First-principles data

r2SCAN gives an O atom (bonded to 2 In and 1 Ga; 3.82 Å from the defect) at an O vacancy (charge 0; the missing O was bonded to 1 Ga and 2 Zn; nearest metals Ga at 1.5 Å, Zn at 1.5 Å, Zn at 2.2 Å, Ga at 3.2 Å and Ga at 3.6 Å) in InGaZnO₄ with an amorphous structure (remark: such values missed their lab check; a learned potential made the glass) an oxygen-17 quadrupolar coupling C_Q of -4.75 MHz and a η (EFG) of 0.71. HSE06 gives C on O's site next to Ga on Si's site in alpha-quartz SiO2 (space group P3221) (charge 0, spin 1/2, about C1 symmetry) a combined contribution of all carbon atoms to the net spin magnetisation of 0.76 electrons, a combined contribution of all gallium atoms to the net spin magnetisation of 0.01 electrons, a combined contribution of all oxygen atoms to the net spin magnetisation of 0.19 electrons and a combined contribution of all silicon atoms to the net spin magnetisation of 0.04 electrons. RPBE//r2SCAN+rVV10 gives the etch step (*Ge)2(*GeCl)SiCl + Cl(g) → (*Ge)2SiCl2 + *GeCl• (Cl• breaking the Si-Ge dimer bond, from the Si side; Ge in place of three of the site's Si neighbours) on silicon (100)-(2×1) with a single chlorine on each dimer atom (1.18 nm^2 surface supercell) (remark: not checked against measurements; without the halogen atom's spin-orbit coupling) an adsorption energy before reaction (negative if bound) of -0.12 eV. DD-PBE0 on HSE06 geometries gives the vacancy-titanium pair (v_O–Ti_Hf) in monoclinic hafnia (space group P2₁/c, no. 14) (charge -1, spin 1/2, on the O site with 3 Hf at a mean 2.08 Å, about C1 symmetry, nucleus: Ti with 6 O at 2.04 to 2.41 Å, part of the defect and with the most spin) (remark: transition-metal guests' couplings missed their lab check; much of the isotropic part may be the PAW potential's error; the orbital term is left out, and may be large) an isotropic hyperfine parameter a for ⁴⁷Ti of 25.1 MHz. RPBE ΔSCF on r2SCAN+rVV10 geometries predicts that a surface Ru atom (bonded to 6 Al and 4 Ru, and to Cl of the adsorbate; level with the adsorbate-free surface's top heavy atom; one of 3 alike) beside reacted SnCl4 (split into Cl2Sn (on Ru) and 2 × Cl (on Al and Ru)) on bare RuAl(110) (coverage 1.00 per nm²) (remark: its lab check passed, but had no case like this; its calibration, in a metal, may not carry over; other products may be lower) has an EB(Ru 3d5/2) (EF = 0, calibrated to one experimental line) of 278.68 eV. HSE06 predicts that O vacancy with added F near the amorphous HfO₂/amorphous In₂O₃ interface (distance from interface 1 into the amorphous HfO₂: 1.0 Å) (remark: one site in one model; not checked against measurements) has an Eb(F) at constant q = +1 (vs. free F atom, Eb > 0 means bound) of 6.12 eV. r2SCAN gives wurtzite BeO with Zn on 41.7% of the cation sites (stress-free, one quasi-random Be28Zn20O48 cell, single domain) (remark: not checked against measurements) an effective piezoelectric coefficient d33,f of a clamped film along c of 2.41 pm/V. rev-vdW-DF2 gives COH adsorbed on the Hf/N-terminated HfN(100) surface (remark: the program warned about an electronic state) a net Bader charge of the adsorbate of -0.62 e, an adsorption-induced work function shift Δφ for a surface area of 1.03 nm² per adsorbate of -0.04 eV and a harmonic ν_max of the adsorbate of 3625 1/cm. transition-state theory on optB88-vdW//r2SCAN+rVV10 predicts that tricarbonyl(trimethylenemethane)ruthenium adsorbed on a full inhibitor layer of trimethoxy(propyl)silane (bound by Si(nPr)(OMe)3 + H* → SiC5H13O2* + CH4O; 1.8 per nm²), less one molecule per cell, on O-terminated TiN(111) with 1 ML O on the sites of the next N layer and H on 1/3 of the O atoms (simulation cell cross-section 1.62 nm²) (remark: not checked against measurements; with estimated vibrations) has an Arrhenius activation energy Ea,des for desorption of the intact molecule, T = 250 °C of 0.88 eV, a common logarithm of k_des in s⁻¹ for the molecularly adsorbed species leaving intact at 150 °C of 7.1, a common logarithm of k_des in s⁻¹ for the molecularly adsorbed species leaving intact at 250 °C of 9.1 and a common logarithm of k_des in s⁻¹ for the molecularly adsorbed species leaving intact at 350 °C of 10.4. optB88-vdW//r2SCAN+rVV10 gives the reaction RuCp2 → Ru(C5H5)* + C5H5* (RuCp2 = bis(cyclopentadienyl)ruthenium) on clean Cu(111) surface (simulation cell cross-section 0.88 nm²) (remark: not checked against measurements) an energy of the adsorbed products relative to the separated reactants of -0.24 eV. r2SCAN gives the Σ21 (541)[-111] symmetric tilt grain boundary in CsCl-type NiAl (remark: not checked against measurements) a work of separation of 2.64 J m⁻². binary-encounter-Bethe (BEB) theory on Hartree-Fock orbitals with an ωB97M-V threshold predicts that gaseous Ir(hfac)(CO) (name: carbonyl(hexafluoroacetylacetonato)iridium) (remark: not checked against measurements; Hartree-Fock's electronic state may differ from DFT's) has a peak total electron-impact ionisation cross-section of 22.9 Å² and an E(σ_max) for electron-impact ionization of 103 eV. rev-vdW-DF2 gives decomposition of adsorbed SiCl₂(CH₃)₂ to adsorbed SiCl₂CH₃ and adsorbed CH₃ on the Ir(111) surface (remark: a lower path, on which other bonds change too, may exist; further bonds break past the saddle) a r(C···Si) of the scissile bond in the transition structure of 1.93 Å, a magnitude of the imaginary frequency at the transition state in the rigid-slab approximation of 155 1/cm, a transition-state net Bader charge of the adsorbate of 0.12 e and a ZPVE correction to the forward barrier height of -0.08 eV. ωB97M-V with measured sublimation enthalpies predicts that the reaction MoH2Cp2(g) + 20/3 O3(g) → Mo(s) + 10 CO2(g) + 6 H2(g) (remark: this method missed its lab check) has a ΔrH(298 K) of -55.42 eV. r2SCAN gives a Zn atom (bonded to 4 O at 1.89 to 2.01 Å) in a-GaZnO (Ga:Zn = 1:5) (non-defective cell, melt-quench realization 1) (remark: such values missed their lab check; a learned potential made the glass) a nuclear quadrupole coupling constant C_Q of ⁶⁷Zn of -16.2 MHz and a η (EFG) of 0.67. harmonic transition-state theory on optB88-vdW//rev-vdW-DF2 gives the dissociation of adsorbed SiN into adsorbed N and adsorbed Si on the Si-terminated CoSi₂(111) surface (remark: the same calculation in rev-vdW-DF2 missed its lab check on barriers; the surface itself rearranges) a base-10 logarithm of the forward reaction rate constant in s⁻¹ at 200 °C of -0.9, a base-10 logarithm of the forward reaction rate constant in s⁻¹ at 300 °C of 1.4, a base-10 logarithm of the forward reaction rate constant in s⁻¹ at 400 °C of 3.1 and a log10 of the reverse rate constant in s⁻¹ at 300 °C, per site at unit coverages of 9.6.